Simulation summary

HSE06 predicts that the neutral point defect Ge_Cu (site 2 of 3) in La₂AgCu₄Ge₃ [P4̄m2] (30-atom cell) has a density of states within about 0.4 eV of the Fermi energy of 0.338 states/eV per atom. HSE06 predicts that Nb₂Mo₂CN₃ [P2/m] has a density of states within about 0.4 eV of the Fermi energy of 0.188 states/eV per atom. PBEsol gives Ba₅Pd₂Bi [Fmmm] a density of states within about 0.4 eV of the Fermi energy of 0.828 states/eV per atom. r2SCAN gives a neutral Nb vacancy in VTa2NbC4 [R3m] (32-atom cell) a density of states within about 0.4 eV of the Fermi energy of 0.335 states/eV per atom. PBEsol predicts that V substituting for Al in B2 NiAl [Pm-3m] (1 in 16) has a density of states within about 0.4 eV of the Fermi energy of 0.544 states/eV per atom, a spin polarisation of the electronic states near the Fermi level of 0.66 %, a total magnetization of the cell of 0.697 μB and a largest single-site spin moment (m_max) of 0.334 μB. rVV10 predicts that VSnS₂Se₂ [Pm] has a density of states within about 0.4 eV of the Fermi energy of 0.545 states/eV per atom, a spin polarisation of the electronic states near the Fermi level of 41.53 % and a largest single-site spin moment (m_max) of 0.846 μB. r2SCAN gives the point defect Sr_Y (site 3 of 3) in LaY₅Sb₆ [C2/m] (1 in 15) a density of states within about 0.4 eV of the Fermi energy of 0.162 states/eV per atom. r2SCAN predicts that Ge substituting for Ga in Ta2GaC MAX phase [P63/mmc] (1 in 8) has a density of states within about 0.4 eV of the Fermi energy of 0.353 states/eV per atom. SG4 predicts that InGa5N5As [Cm] has a density of states within about 0.4 eV of the Fermi energy of 0.050 states/eV per atom. PBEsol predicts that Ti₃Si₂Ge₄ [C2] has a density of states within about 0.4 eV of the Fermi energy of 0.436 states/eV per atom and an excess enthalpy over a mechanical mixture of P6222 TiSi₂ and P6222 TiGe₂ of 17.76 meV atom⁻¹. PBEsol gives MnFeCo₂Ni₄ [C2/m] a density of states within about 0.4 eV of the Fermi energy of 1.133 states/eV per atom, a spin polarisation of the electronic states near the Fermi level of -9.66 % and a largest single-site spin moment (m_max) of 2.807 μB. PBEsol gives TiCo₄Cu [F4̄3m] a density of states within about 0.4 eV of the Fermi energy of 1.222 states/eV per atom, a spin polarisation of the electronic states near the Fermi level of -51.87 % and a largest single-site spin moment (m_max) of 1.132 μB.